Computed values

When Cd substituting for Tl (6-fold site) in Nb2Tl5S4Cl9 (space group Immm) (1 in 10) is calculated with DFT-HSE06 (remark: doubtful: it includes the strain energy of another functional's geometry), the substitution energy is 1.54 eV. We ran MACE-MPA-0 (machine-learned potential) on As substituting for N in Sc3GeN2 (space group P63/mmc) (1 in 12) and found that its substitution energy is 2.97 eV. When a tantalum-for-niobium substitution (Ta_Nb) (14-fold site) in tetragonal MoNb₅Ti₂ (space group No. 139) (1 in every 20 substituted) is calculated with DFT-r2SCAN, the substitution energy is 0.00 eV. When a copper-for-germanium substitution (Cu_Ge) in A15 Cr₃Ge (1 in every 8 substituted) is calculated with DFT-PBEsol, the substitution energy is 1.32 eV. When a lead-for-gallium substitution (Pb_Ga) (next to 1 As, 2 P and 1 Sb) in orthorhombic Ga₃PAsSb (space group No. 31) (1 in every 12 substituted) is calculated with DFT-PBEsol (remark: doubtful), the substitution energy is 1.48 eV. When a lead-for-tin substitution (Pb_Sn) (next to 2 Ge and 2 Si) in triclinic SnGe₄Si (space group No. 1) (1 in every 4 substituted) is calculated with PET-OMat-S (machine-learned potential), the substitution energy is 0.64 eV. When a selenium-for-iodine substitution (Se_I) in orthorhombic Li₃ClI₂ (space group No. 44) (1 in every 10 substituted) is calculated with DFT-HSE06, the substitution energy is 2.04 eV. When a cobalt-for-rhodium substitution (Co_Rh) in rhombohedral RhKO₂ (space group No. 166) (1 in every 7 substituted) is calculated with DFT-PBEsol (remark: doubtful: two programs disagree under PBEsol), the substitution energy is -0.28 eV. When a tantalum-for-titanium substitution (Ta_Ti) (site 2 of 2) in rhombohedral CrTi₃C₄ (space group No. 166) (1 in every 12 substituted) is calculated with DFT-r2SCAN (remark: doubtful), the substitution energy is 0.15 eV. When S substituting for As (site 3 of 4) in Al4As3Sb (space group Cm) (1 in 12) is calculated with WC (remark: doubtful: it includes the strain energy of another functional's geometry), the substitution energy is 0.12 eV. We ran rev-vdW-DF2 on Fe substituting for Al in MoSi2-type Au2Al (space group I4/mmm) (1 in 9) (remark: doubtful: it includes the strain energy of another functional's geometry) and found that its substitution energy is 1.29 eV. When a bismuth-for-phosphorus substitution (Bi_P) (site 2 of 2) in monoclinic Nb₂AsP (space group No. 5) (1 in every 9 substituted) is calculated with DFT-PBEsol, the substitution energy is 3.51 eV.